Relaxed structures from a DFT study of an O vacancy near the interface of orthorhombic HfO2(100) on amorphous SiO2

They can include metastable forms and reference structures, such as a clean host or a free molecule. Learned potentials proposed many of the starting structures, and made any amorphous part.

A periodic cell (Hf50O173Si37, charge +2), relaxed in HSE06:
260
Lattice="11.2608 0 0 0.0512 11.2991 0 0 0 25.829" pbc="T T T"
O 8.561 5.92 0.013
O 9.611 8.009 0.011
O 11.146 10.27 0.025
O 6.699 1.114 0.155
O 2.839 6.051 0.201
O 4.929 7.674 0.203
O 9.254 1.945 0.306
O 0.287 6.78 0.336
O 7.221 8.865 0.283
O 2.435 10.951 0.373
O 4.876 4.192 0.477
Hf 2.407 1.867 0.922
Hf 1.045 4.962 0.89
Hf 9.056 4.136 0.952
Hf 3.541 9.323 1.04
Hf 11.233 8.611 1.155
Hf 6.801 10.715 1.243
Hf 4.604 5.937 1.28
Hf 10.425 0.648 1.414
Hf 5.884 2.815 1.374
Hf 8.187 7.417 1.43
O 4.217 1.635 1.803
O 8.755 10.732 1.754
O 10.848 3.733 1.852
O 1.839 8.463 1.88
O 6.489 6.295 2.033
O 0.939 1.135 2.449
O 2.015 3.44 2.424
O 5.333 10.088 2.412
O 7.669 3.368 2.454
O 8.827 5.624 2.598
O 4.166 7.918 2.616
O 9.894 7.936 2.551
O 11.006 10.227 2.65
O 6.471 1.046 2.724
O 3.301 5.612 2.738
O 0.738 6.128 2.939
O 7.494 8.675 3.019
O 3.02 10.707 3.02
O 9.763 1.644 3.118
O 5.313 3.976 3.104
Hf 2.4 7.353 3.542
Hf 4.595 0.53 3.586
Hf 0.257 2.862 3.599
Hf 7.018 5.116 3.673
Hf 9.25 9.722 3.675
Hf 7.918 1.833 4.016
Hf 3.412 4.037 3.998
Hf 10.288 6.283 3.985
Hf 5.638 8.585 3.956
Hf 1.262 10.873 3.957
O 3.474 1.968 4.477
O 10.293 4.24 4.539
O 1.242 8.777 4.488
O 8.081 11.097 4.538
O 5.897 6.525 4.791
O 0.511 1.312 5.021
O 9.565 8.125 5.028
O 5.057 10.321 5.013
O 7.255 3.586 5.099
O 2.672 5.845 5.127
O 3.864 8.085 5.15
O 1.659 3.558 5.227
O 8.447 5.843 5.226
O 10.687 10.365 5.232
O 6.144 1.313 5.308
O 4.634 4.291 5.732
O 0.146 6.535 5.723
O 6.941 8.835 5.673
O 2.452 11.056 5.717
O 9.124 2.053 5.768
Hf 4.314 6.342 6.171
Hf 0.119 8.627 6.234
Hf 2.279 1.806 6.269
Hf 9.022 4.076 6.278
Hf 6.83 10.876 6.267
Hf 8.224 7.519 6.488
Hf 10.32 0.629 6.589
Hf 3.64 9.659 6.581
Hf 5.814 2.867 6.662
Hf 1.271 5.116 6.673
O 1.953 8.495 7.11
O 8.649 10.777 7.15
O 4.094 1.781 7.216
O 10.796 4.062 7.239
O 0.817 1.138 7.589
O 9.904 7.907 7.603
O 5.387 10.206 7.634
O 3.072 5.626 7.676
O 4.332 7.872 7.721
O 7.606 3.422 7.761
O 8.384 5.808 7.794
O 11.005 10.166 7.787
O 6.482 1.163 7.945
O 1.92 3.38 7.914
O 7.503 8.52 8.24
O 5.236 4.057 8.348
O 3.066 10.76 8.349
O 9.739 1.708 8.418
O 0.735 6.254 8.36
Hf 2.501 7.395 8.848
Hf 9.194 9.682 8.851
Hf 4.722 0.615 8.953
Hf 0.162 2.844 8.958
Hf 6.93 5.047 9.097
Hf 1.219 10.776 9.138
Hf 10.125 6.345 9.162
Hf 5.707 8.666 9.234
Hf 3.388 3.998 9.315
Hf 7.922 1.845 9.351
O 5.73 6.56 9.524
O 1.214 8.726 9.619
O 10.217 4.296 9.808
O 8.203 11.166 9.896
O 3.517 1.952 9.962
O 0.614 1.201 10.114
O 2.723 5.786 10.215
O 9.555 8.09 10.175
O 5.133 10.399 10.231
O 10.657 10.31 10.331
O 8.4 5.883 10.434
O 3.893 8.122 10.407
O 7.294 3.618 10.468
O 6.149 1.409 10.601
O 1.594 3.518 10.596
O 6.99 8.885 10.887
O 4.696 4.288 10.967
O 11.242 6.501 10.966
O 2.266 10.807 11.085
O 9.141 2.149 11.151
Hf 4.436 6.361 11.374
Hf 0.131 8.593 11.398
Hf 2.178 1.532 11.505
Hf 9.035 4.209 11.554
Hf 6.712 10.882 11.645
Hf 10.005 0.373 11.691
Hf 1.244 5.249 11.833
Hf 8.215 7.512 11.819
Hf 5.885 2.995 12.128
O 6.354 6.337 12.075
O 1.848 8.155 12.198
Hf 3.348 9.451 12.271
O 10.846 3.953 12.507
O 8.458 10.99 12.522
O 0.321 1.454 12.623
O 3.047 5.764 12.783
O 9.879 8.129 12.84
O 3.505 0.994 12.91
O 10.996 10.235 12.904
O 8.748 5.768 12.986
O 5.172 10.328 13.044
O 6.109 1.222 13.116
O 4.601 7.72 13.06
O 1.916 3.264 13.239
O 7.454 3.771 13.212
Si 0.314 2.845 13.426
O 4.535 3.403 13.546
Si 6.071 7.196 13.5
O 7.258 8.238 13.48
O 0.843 5.835 13.733
Si 4.798 0.479 13.761
Si 10.336 9.206 13.997
Si 7.777 5.128 14.143
O 2.702 9.827 14.103
Si 2.323 6.098 14.282
Si 3.173 3.482 14.374
O 6.422 5.979 14.543
O 0.35 8.63 14.779
O 11.006 2.665 14.868
O 2.913 4.865 15.145
O 2.612 7.419 15.127
Si 1.91 8.884 15.139
O 9.208 9.555 15.094
O 4.753 0.648 15.377
O 2.853 2.312 15.438
O 8.636 4.977 15.484
O 0.388 0.281 15.964
Si 11.021 1.741 16.202
Si 4.092 1.802 16.347
O 9.488 7.328 16.417
O 5.021 3.14 16.488
O 9.468 1.536 16.582
Si 9.203 8.916 16.607
O 1.837 9.501 16.643
Si 9.376 5.75 16.719
O 10.765 4.977 17.02
Si 0.604 10.434 17.124
O 7.454 3.068 17.243
O 0.54 2.606 17.317
O 7.786 9.142 17.404
O 10.462 9.627 17.356
Si 6.006 3.585 17.698
O 3.667 1.372 17.848
Si 8.632 2.154 17.817
Si 11.021 3.788 18.107
O 6.075 5.157 18.101
O 8.611 5.561 18.108
O 0.954 11.234 18.483
O 7.97 0.958 18.658
O 9.664 3.077 18.666
Si 7.058 8.908 18.869
O 5.527 2.764 18.999
Si 7.302 5.804 18.982
O 5.443 9.058 19.156
Si 4.236 1.854 19.309
O 0.621 4.309 19.337
O 7.275 7.373 19.263
O 1.212 6.886 19.677
Si 8.411 0.09 19.941
O 7.78 9.933 19.889
Si 0.324 10.922 19.938
O 10.044 11.284 19.956
O 4.712 0.56 20.121
O 0.496 9.347 20.117
O 3.268 2.668 20.34
O 7.433 5.068 20.404
Si 1.12 5.421 20.358
O 3.047 8.701 20.355
Si 1.518 8.21 20.558
Si 4.651 8.777 20.564
O 2.598 5.101 20.889
O 0.974 0.466 21.107
O 5.052 4.366 21.167
O 8.001 0.895 21.257
O 5.149 7.431 21.325
Si 3.543 3.912 21.374
Si 4.675 0.181 21.695
Si 6.547 4.621 21.671
O 0.164 5.498 21.671
O 5.007 9.905 21.676
O 1.093 7.903 22.098
O 7.182 3.263 22.247
O 3.255 0.476 22.349
Si 7.23 1.669 22.402
Si 1.681 0.679 22.519
O 5.755 1.035 22.538
O 6.451 5.766 22.821
Si 0.434 6.606 22.821
Si 5.431 7.024 22.863
O 3.355 3.682 22.979
O 1.375 2.143 23.141
O 1.232 10.901 23.639
O 4.057 6.708 23.651
O 10.329 6.78 23.668
O 6.158 8.222 23.717
O 8.081 1.435 23.771
O 1.572 6.203 23.891
Si 2.506 2.864 24.082
Si 2.792 6.964 24.649
O 3.32 1.782 24.948
Si 10.099 6.46 25.247
O 2.624 8.492 25.159
Si 5.868 8.7 25.206
Si 1.135 11.102 25.213
Si 7.89 1.954 25.252
O 1.861 3.596 25.45
O 10.584 4.802 25.491
O 7.396 3.447 25.641
O 5.196 10.122 25.61
O 0.583 1.266 25.755

A periodic cell (Hf50O173Si37, charge +1, net moment 1 μB), relaxed in HSE06:
260
Lattice="11.2608 0 0 0.0512 11.2991 0 0 0 25.829" pbc="T T T"
O 9.632 7.992 0.017
O 11.158 10.245 0.035
O 6.706 1.098 0.152
O 2.857 6.03 0.181
O 4.929 7.662 0.216
O 9.264 1.927 0.299
O 0.315 6.771 0.337
O 7.229 8.855 0.277
O 4.87 4.17 0.449
O 2.443 10.935 0.384
Hf 2.403 1.852 0.936
Hf 1.07 4.959 0.927
Hf 9.067 4.127 0.953
Hf 3.545 9.308 1.071
Hf 11.248 8.592 1.178
Hf 4.61 5.905 1.288
Hf 6.802 10.703 1.25
Hf 10.424 0.629 1.424
Hf 5.881 2.806 1.362
Hf 8.193 7.4 1.418
O 4.221 1.621 1.794
O 8.755 10.72 1.756
O 10.856 3.718 1.852
O 6.526 6.237 1.944
O 1.851 8.444 1.898
O 0.941 1.116 2.449
O 7.669 3.346 2.433
O 2.014 3.418 2.429
O 5.323 10.072 2.406
O 8.843 5.61 2.59
O 4.163 7.895 2.639
O 9.893 7.922 2.558
O 6.466 1.032 2.722
O 3.247 5.59 2.697
O 11.001 10.211 2.662
O 0.73 6.125 2.953
O 7.487 8.655 3.008
O 3.02 10.697 3.022
O 9.766 1.634 3.114
O 5.301 3.995 3.064
Hf 4.594 0.526 3.593
Hf 0.26 2.853 3.604
Hf 2.414 7.324 3.588
Hf 7.026 5.107 3.654
Hf 9.245 9.692 3.691
Hf 7.919 1.82 4.014
Hf 3.419 4.055 4.01
Hf 10.278 6.282 4.002
Hf 5.638 8.574 3.962
Hf 1.262 10.857 3.966
O 3.481 1.973 4.468
O 10.294 4.235 4.528
O 1.248 8.768 4.498
O 8.072 11.074 4.534
O 5.844 6.515 4.613
O 0.512 1.301 5.018
O 9.539 8.101 5.045
O 5.052 10.325 5.015
O 7.271 3.57 5.066
O 2.738 5.827 5.134
O 1.665 3.555 5.217
O 8.429 5.826 5.222
O 3.898 8.071 5.205
O 10.68 10.353 5.238
O 6.151 1.309 5.305
O 4.652 4.274 5.729
O 0.168 6.528 5.722
O 6.916 8.806 5.688
O 2.454 11.055 5.715
O 9.127 2.038 5.758
Hf 4.46 6.341 6.23
Hf 0.099 8.617 6.245
Hf 2.288 1.802 6.265
Hf 9.045 4.075 6.277
Hf 6.824 10.869 6.267
Hf 8.162 7.464 6.537
Hf 10.319 0.63 6.593
Hf 3.638 9.655 6.592
Hf 5.825 2.877 6.655
Hf 1.325 5.119 6.662
O 1.932 8.516 7.123
O 4.103 1.752 7.192
O 10.849 4.015 7.197
O 8.641 10.778 7.156
O 0.821 1.141 7.582
O 9.889 7.924 7.615
O 5.391 10.204 7.637
O 7.608 3.427 7.722
O 3.119 5.634 7.684
O 8.576 5.743 7.812
O 4.299 7.908 7.777
O 11 10.174 7.793
O 6.493 1.157 7.941
O 1.953 3.381 7.909
O 0.753 6.248 8.348
O 7.505 8.508 8.286
O 9.736 1.727 8.413
O 5.234 3.96 8.406
O 3.068 10.77 8.356
Hf 4.721 0.633 8.941
Hf 0.171 2.86 8.936
Hf 2.501 7.399 8.853
Hf 9.195 9.693 8.855
Hf 6.922 5.122 8.979
Hf 1.22 10.779 9.136
Hf 10.145 6.372 9.161
Hf 5.694 8.668 9.248
Hf 7.907 1.884 9.335
Hf 3.397 4.009 9.329
O 5.69 6.56 9.588
O 1.21 8.729 9.632
O 10.24 4.314 9.803
O 8.227 11.196 9.921
O 3.509 1.949 9.968
O 0.617 1.211 10.097
O 2.716 5.804 10.229
O 9.558 8.114 10.193
O 5.139 10.418 10.224
O 10.66 10.325 10.33
O 7.275 3.673 10.407
O 8.383 5.921 10.399
O 3.881 8.147 10.454
O 6.152 1.435 10.592
O 1.589 3.525 10.595
O 6.98 8.905 10.909
O 4.65 4.291 11.011
O 11.247 6.521 10.984
O 9.109 2.18 11.14
O 2.255 10.811 11.091
Hf 4.433 6.373 11.394
Hf 0.125 8.614 11.406
Hf 2.162 1.541 11.496
Hf 9.015 4.239 11.506
Hf 6.704 10.907 11.639
Hf 9.964 0.393 11.665
Hf 1.234 5.253 11.832
Hf 8.206 7.526 11.815
Hf 5.88 3.022 12.101
O 6.352 6.346 12.099
O 1.83 8.182 12.235
Hf 3.339 9.461 12.275
O 10.822 3.97 12.495
O 8.441 11.021 12.542
O 0.29 1.469 12.601
O 3.025 5.778 12.796
O 9.869 8.147 12.848
O 3.477 0.997 12.919
O 10.971 10.265 12.9
O 8.749 5.781 12.967
O 5.165 10.345 13.042
O 6.087 1.244 13.099
O 4.597 7.723 13.096
O 1.898 3.266 13.235
O 7.447 3.786 13.194
Si 0.289 2.858 13.405
Si 6.073 7.205 13.518
O 7.261 8.245 13.498
O 4.529 3.401 13.552
O 0.82 5.834 13.742
Si 4.784 0.497 13.75
Si 10.32 9.235 13.992
Si 7.782 5.136 14.124
O 2.709 9.835 14.127
Si 2.297 6.102 14.289
Si 3.16 3.488 14.363
O 6.436 5.985 14.56
O 0.332 8.671 14.788
O 10.996 2.672 14.856
O 2.895 4.866 15.146
O 2.575 7.42 15.147
Si 1.898 8.896 15.145
O 9.194 9.577 15.097
O 4.751 0.663 15.372
O 2.843 2.322 15.439
O 8.652 4.98 15.464
O 0.378 0.29 15.962
Si 11.016 1.753 16.187
Si 4.085 1.813 16.339
O 9.483 7.338 16.415
O 5.016 3.149 16.492
O 9.463 1.552 16.576
Si 9.195 8.927 16.601
Si 9.373 5.758 16.704
O 1.824 9.509 16.656
O 10.763 4.995 17.024
Si 0.591 10.445 17.123
O 0.536 2.618 17.304
O 7.45 3.077 17.252
O 7.776 9.144 17.401
O 10.447 9.642 17.361
Si 5.998 3.59 17.7
O 3.664 1.38 17.844
Si 8.634 2.165 17.816
Si 11.022 3.798 18.1
O 6.062 5.162 18.105
O 8.597 5.565 18.088
O 0.933 11.256 18.482
O 7.982 0.962 18.656
O 9.666 3.087 18.664
Si 7.054 8.908 18.865
O 5.525 2.766 19.002
Si 7.297 5.806 18.975
O 5.44 9.054 19.153
Si 4.232 1.855 19.306
O 0.629 4.31 19.331
O 7.278 7.375 19.264
O 1.227 6.882 19.671
Si 8.408 0.091 19.941
O 7.77 9.937 19.886
Si 0.322 10.922 19.939
O 10.038 11.268 19.976
O 4.707 0.558 20.114
O 0.509 9.345 20.089
O 3.268 2.665 20.344
O 7.43 5.065 20.396
Si 1.129 5.42 20.356
O 3.053 8.699 20.363
Si 1.521 8.21 20.551
Si 4.657 8.777 20.568
O 2.605 5.096 20.889
O 0.969 0.454 21.117
O 5.054 4.357 21.18
O 7.992 0.898 21.253
O 5.162 7.434 21.325
Si 3.543 3.904 21.385
Si 4.673 0.184 21.69
Si 6.552 4.621 21.67
O 0.169 5.5 21.663
O 5.017 9.91 21.672
O 1.076 7.912 22.085
O 7.194 3.265 22.243
O 3.252 0.469 22.342
Si 7.229 1.671 22.404
Si 1.678 0.671 22.53
O 5.748 1.048 22.529
O 6.464 5.769 22.814
Si 0.44 6.607 22.818
Si 5.44 7.025 22.866
O 3.346 3.672 22.985
O 1.37 2.137 23.142
O 4.066 6.705 23.643
O 1.239 10.889 23.648
O 10.341 6.769 23.671
O 6.16 8.22 23.724
O 8.08 1.425 23.767
O 1.59 6.209 23.869
Si 2.499 2.853 24.096
Si 2.804 6.96 24.65
O 3.309 1.76 24.945
O 2.633 8.485 25.162
Si 5.866 8.688 25.219
Si 1.144 11.081 25.227
Si 7.898 1.94 25.254
Si 10.126 6.445 25.255
O 1.864 3.584 25.465
O 10.613 4.793 25.503
O 7.406 3.435 25.628
O 5.197 10.111 25.616
O 0.585 1.246 25.757
O 8.584 5.904 25.826

A periodic cell (Hf50O173Si37), relaxed in HSE06:
260
Lattice="11.2608 0 0 0.0512 11.2991 0 0 0 25.829" pbc="T T T"
O 9.649 7.978 0.017
O 11.172 10.223 0.04
O 6.715 1.084 0.152
O 2.875 6.013 0.169
O 4.939 7.648 0.229
O 9.276 1.913 0.295
O 0.342 6.767 0.329
O 7.24 8.848 0.272
O 4.88 4.159 0.429
O 2.452 10.922 0.389
Hf 2.401 1.841 0.947
Hf 9.079 4.12 0.955
Hf 1.091 4.962 0.96
Hf 3.551 9.3 1.1
Hf 11.261 8.575 1.193
Hf 4.621 5.882 1.297
Hf 6.809 10.691 1.26
Hf 10.427 0.612 1.432
Hf 5.884 2.8 1.36
Hf 8.199 7.387 1.411
O 4.225 1.614 1.788
O 10.868 3.704 1.849
O 8.759 10.712 1.752
O 6.548 6.211 1.912
O 1.862 8.43 1.905
O 0.946 1.097 2.447
O 7.673 3.33 2.424
O 2.016 3.399 2.434
O 5.321 10.057 2.404
O 8.857 5.596 2.578
O 9.894 7.909 2.555
O 6.465 1.021 2.721
O 3.217 5.572 2.666
O 4.162 7.878 2.659
O 11 10.195 2.67
O 0.727 6.121 2.948
O 5.298 4.011 3.039
O 7.487 8.645 2.997
O 3.024 10.687 3.017
O 9.772 1.624 3.11
Hf 4.597 0.52 3.599
Hf 0.263 2.841 3.61
Hf 2.425 7.297 3.624
Hf 7.041 5.099 3.65
Hf 9.246 9.664 3.709
Hf 7.925 1.808 4.016
Hf 3.422 4.063 4.018
Hf 10.273 6.28 4.015
Hf 5.642 8.563 3.972
Hf 1.266 10.839 3.974
O 3.49 1.971 4.461
O 10.304 4.225 4.521
O 1.263 8.759 4.506
O 8.073 11.061 4.53
O 5.845 6.505 4.552
O 0.516 1.286 5.013
O 7.284 3.557 5.05
O 9.539 8.079 5.04
O 5.05 10.324 5.011
O 2.755 5.807 5.123
O 1.672 3.54 5.214
O 8.442 5.809 5.203
O 3.941 8.045 5.247
O 10.68 10.341 5.243
O 6.159 1.308 5.304
O 4.658 4.262 5.722
O 0.185 6.517 5.717
O 6.915 8.803 5.689
O 2.465 11.05 5.71
O 9.134 2.028 5.75
Hf 2.3 1.794 6.264
Hf 9.057 4.076 6.278
Hf 4.588 6.321 6.291
Hf 0.075 8.598 6.251
Hf 6.823 10.867 6.269
Hf 10.322 0.629 6.595
Hf 8.074 7.405 6.579
Hf 3.636 9.637 6.594
Hf 5.842 2.893 6.655
Hf 1.361 5.116 6.651
O 1.916 8.521 7.128
O 4.113 1.745 7.18
O 10.88 3.985 7.172
O 8.641 10.788 7.16
O 0.828 1.134 7.575
O 9.869 7.922 7.623
O 5.391 10.197 7.629
O 7.623 3.412 7.714
O 3.149 5.633 7.685
O 8.676 5.695 7.81
O 4.272 7.926 7.82
O 11 10.171 7.793
O 6.499 1.15 7.939
O 1.973 3.377 7.907
O 0.765 6.24 8.337
O 7.51 8.52 8.314
O 9.743 1.729 8.412
O 5.236 3.922 8.427
O 3.07 10.775 8.355
Hf 9.2 9.696 8.85
Hf 4.723 0.636 8.928
Hf 0.175 2.867 8.922
Hf 6.898 5.184 8.876
Hf 2.496 7.395 8.853
Hf 1.223 10.778 9.129
Hf 10.155 6.388 9.156
Hf 5.688 8.655 9.248
Hf 7.9 1.909 9.328
Hf 3.403 4.013 9.331
O 5.666 6.559 9.633
O 1.211 8.728 9.64
O 10.263 4.324 9.802
O 8.244 11.207 9.938
O 3.512 1.944 9.97
O 0.63 1.213 10.083
O 2.713 5.808 10.235
O 9.56 8.13 10.205
O 5.148 10.42 10.21
O 10.668 10.333 10.327
O 7.269 3.689 10.389
O 8.378 5.943 10.371
O 3.872 8.157 10.493
O 6.154 1.44 10.583
O 1.592 3.525 10.595
O 6.97 8.906 10.928
O 4.629 4.287 11.03
O 11.254 6.534 10.988
O 9.111 2.193 11.126
O 2.257 10.808 11.093
Hf 4.434 6.374 11.408
Hf 0.121 8.626 11.408
Hf 2.16 1.543 11.486
Hf 9 4.255 11.466
Hf 9.941 0.4 11.646
Hf 6.704 10.912 11.628
Hf 1.224 5.251 11.826
Hf 8.203 7.527 11.808
Hf 5.887 3.033 12.073
O 6.354 6.34 12.116
O 1.815 8.198 12.265
Hf 3.336 9.46 12.274
O 10.811 3.974 12.486
O 0.277 1.472 12.584
O 8.431 11.034 12.554
O 3.007 5.783 12.8
O 3.462 0.997 12.926
O 9.866 8.151 12.854
O 10.958 10.279 12.898
O 8.752 5.781 12.953
O 5.161 10.35 13.036
O 6.078 1.253 13.085
O 4.599 7.713 13.125
O 1.89 3.264 13.231
O 7.448 3.784 13.191
Si 0.278 2.861 13.386
Si 6.08 7.2 13.531
O 7.268 8.238 13.511
O 4.531 3.4 13.551
Si 4.78 0.505 13.738
O 0.803 5.828 13.746
Si 10.312 9.249 13.986
Si 7.791 5.133 14.11
O 2.718 9.834 14.144
Si 3.158 3.49 14.35
Si 2.28 6.1 14.289
O 6.452 5.98 14.574
O 10.994 2.672 14.844
O 0.32 8.696 14.8
O 2.887 4.864 15.143
Si 1.892 8.899 15.147
O 9.186 9.589 15.097
O 2.548 7.413 15.161
O 4.756 0.669 15.366
O 2.844 2.329 15.439
O 8.671 4.978 15.451
O 0.379 0.294 15.96
Si 11.022 1.761 16.174
Si 4.088 1.817 16.328
O 9.482 7.345 16.414
O 5.024 3.149 16.494
O 9.47 1.56 16.576
Si 9.193 8.934 16.593
Si 9.376 5.762 16.691
O 1.816 9.509 16.666
O 10.77 5.008 17.027
Si 0.584 10.45 17.121
O 0.542 2.628 17.291
O 7.458 3.079 17.262
O 7.771 9.146 17.396
O 10.436 9.652 17.364
Si 6.002 3.589 17.701
O 3.669 1.384 17.839
Si 8.647 2.17 17.819
Si 11.034 3.806 18.092
O 6.06 5.161 18.106
O 8.594 5.565 18.074
O 0.919 11.271 18.479
O 8.004 0.963 18.66
O 9.68 3.095 18.665
Si 7.056 8.907 18.86
O 5.531 2.764 19.004
Si 7.3 5.805 18.968
O 5.444 9.053 19.154
Si 4.236 1.854 19.302
O 0.647 4.313 19.323
O 7.282 7.374 19.259
O 1.253 6.881 19.667
Si 8.415 0.087 19.946
O 7.776 9.934 19.88
Si 0.329 10.921 19.941
O 10.043 11.256 20.006
O 4.707 0.554 20.11
O 0.528 9.344 20.067
O 3.275 2.663 20.346
O 7.434 5.064 20.388
Si 1.147 5.419 20.352
O 3.066 8.703 20.377
Si 1.533 8.211 20.55
Si 4.671 8.78 20.575
O 2.62 5.091 20.889
O 0.98 0.446 21.12
O 5.064 4.347 21.192
O 7.983 0.889 21.254
O 5.179 7.438 21.328
Si 3.551 3.897 21.396
Si 4.678 0.188 21.689
Si 6.564 4.619 21.669
O 0.182 5.503 21.655
O 5.039 9.917 21.672
O 1.068 7.919 22.077
O 7.217 3.266 22.236
O 3.255 0.459 22.34
Si 7.233 1.673 22.408
Si 1.683 0.665 22.54
O 5.744 1.067 22.523
O 6.483 5.771 22.808
Si 0.451 6.606 22.816
Si 5.454 7.024 22.872
O 3.345 3.663 22.991
O 1.372 2.134 23.142
O 4.08 6.696 23.638
O 10.354 6.756 23.669
O 6.166 8.219 23.73
O 1.245 10.881 23.652
O 8.082 1.417 23.766
O 1.613 6.213 23.85
Si 2.498 2.847 24.11
Si 2.82 6.956 24.653
O 3.305 1.744 24.944
O 2.651 8.479 25.161
Si 5.868 8.679 25.231
Si 1.153 11.065 25.236
Si 7.907 1.928 25.259
Si 10.145 6.434 25.259
O 1.869 3.576 25.477
O 10.634 4.789 25.514
O 7.418 3.424 25.622
O 5.201 10.102 25.622
O 0.589 1.23 25.756
O 8.599 5.892 25.813
